{"formula": "HfO₂ (amorphous) contacted on both sides by TiN(001)", "case": "O on N's site (in the electrode's outer plane; nearest its centre are O at 0.0 Å, Ti at 2.0 Å and Ti at 2.2 Å) in a stack", "xc": "PBEsol on r²SCAN geometries", "remark": "atoms' shifts narrowly missed their lab check; one small model of the interface; the stack has a lower, rebuilt form", "defect-induced initial-state Ti 2p CLS of a single atom at 2.0 Å from the centre of the defect [eV]": 0.20, "defect-induced initial-state Ti 2p binding-energy shift averaged over 3 atoms 2.2 Å from the defect center [eV]": 0.04, "defect-induced initial-state Ti 2p CLS of a single atom at 2.3 Å from the centre of the defect [eV]": 0.02, "defect-induced initial-state N 1s binding-energy shift averaged over 5 atoms 2.9 Å from the defect center [eV]": 0.05, "defect-induced initial-state O 1s CLS of a single atom at 2.9 Å from the centre of the defect [eV]": 0.07, "defect-induced initial-state O 1s binding-energy shift averaged over 2 atoms 3.0 Å from the defect center [eV]": 0.07}